First-principles data

antipolar Pbca Hf₀.₅Zr₀.₅O₂ (011) slab in vacuum (8 cation layers), hkl relative to a 10.0 Å × 5.2 Å × 5.1 Å cell, alternating Hf and Zr cation planes, each surface covered with 6 H₂O per 73 Å² cell; r²SCAN+rVV10 (remark: not checked against measurements; some molecules are loosely bound and turn easily; sensitive to the arrangement of H); interlayer separation Δz between cation planes 1 and 2 (plane 1 on the higher-vacuum-level side) 1.751 Å; interlayer separation Δz between cation planes 2 and 3 (plane 1 on the higher-vacuum-level side) 1.846 Å; interlayer separation Δz between cation planes 3 and 4 (plane 1 on the higher-vacuum-level side) 1.809 Å; interlayer separation Δz between cation planes 4 and 5 (plane 1 on the higher-vacuum-level side) 1.831 Å; interlayer separation Δz between cation planes 5 and 6 (plane 1 on the higher-vacuum-level side) 1.807 Å; interlayer separation Δz between cation planes 6 and 7 (plane 1 on the higher-vacuum-level side) 1.851 Å